First-principles data

rev-vdW-DF2 predicts that the TS geometry for migration of atomic oxygen into Ru(10-11) (Γ_O = 10.6 nm⁻² (7 atoms per cell), only the most weakly bound adatom displaced, between the most stable site 0–2.15 Å deep and the most stable site 2.15–4.3 Å deep) has an O height above the topmost atoms of the clean surface of -2.59 Å, a d_min(O–Ru) of 1.85 Å, a minimum separation between this O and the remaining O adatoms of 3.94 Å and a Bader net atomic charge Q(O) of -0.91 e. rev-vdW-DF2 predicts that the atomic O adsorbate on the Si-terminated Mo3Si (110) facet (least strongly bound atom of the O adlayer (10.3 nm⁻², 7 per cell), lowest-energy site, other adatoms remaining on the surface) has an O height above the topmost atoms of the clean surface of 0.89 Å, a d_min(O–Si) of 1.70 Å, a d_min(O–Mo) of 2.10 Å, a minimum separation between this O and the remaining O adatoms of 2.77 Å and a Bader net atomic charge Q(O) of -1.27 e. rev-vdW-DF2 predicts that the transition state for diffusion of O into the N-terminated ε-TaN(10-11) surface (end states: most stable surface site and most stable subsurface site down to 2.15 Å, moving atom: the most weakly adsorbed of 8 O per cell (9.5 nm⁻²), others remain adsorbed) (remark: the layer reconstructs the surface, and other reconstructions may be lower; the highest saddle may be that of a move along the surface; the saddle leads to a state with a displaced host atom) has an O height above the topmost atoms of the clean surface of 1.83 Å, a d_min(O–Ta) of 1.75 Å, a minimum separation between this O and the remaining O adatoms of 2.84 Å and a Bader net atomic charge Q(O) of -0.87 e. rev-vdW-DF2 gives subsurface interstitial O under the Si-terminated hexagonal MoSi2(10-11) surface (the most weakly bound atom of an adsorbed layer of 5.6 O atoms/nm² (4 per cell), with the others left on the surface, most stable site up to 2.15 Å deep) an O height above the topmost atoms of the clean surface of -1.21 Å, a d_min(O–Si) of 1.78 Å, a d_min(O–Mo) of 2.17 Å, a minimum separation between this O and the remaining O adatoms of 2.59 Å and a Bader net atomic charge Q(O) of -1.53 e.